Simulation summary

When PdNi4Ag in F-43m is calculated with SevenNet-l3i5 (machine-learned potential), the longitudinal sound velocity v_l (polycrystalline) is 5.565 km/s, the transverse elastic wave velocity in the polycrystal is 2.740 km/s and the Debye temperature from elastic constants is 390.3 K.

We ran r2SCAN on ordered Cd2Sn0.5Si0.5O4 in #10 and found that its volume is 12 A^3/atom.

When FePt3Pd12 in #123 is calculated with EV93, the net magnetization is 0.4 μB per atom.

When Co4Ni in #71 is calculated with PBEsol, the DOS near E_F (about ±0.2 eV) is 1.101 states/eV per atom, the spin polarization around the Fermi energy is -72.64 % and the largest local magnetic moment (spin contribution) is 1.626 μB.

We ran rVV10 on BiIn5S2Te7 in #8 and found that its ΔH_f is -0.3 eV atom⁻¹.

We ran HSE06 on Au3BrI2 in #44 and found that its calculated minimum direct band gap is 1.235 eV and its harmonic mean of the directional hole effective masses is 0.543 m_e.

We ran WC on ScInN2 in P3m1 (-3.6% uniaxial strain along [0001]) and found that its harmonic mean of the directional hole effective masses is 0.457 m_e.

When W3GaC2 in #194 (at 4 GPa) is calculated with AM05, the DOS near E_F (about ±0.4 eV) is 0.590 states/eV per atom.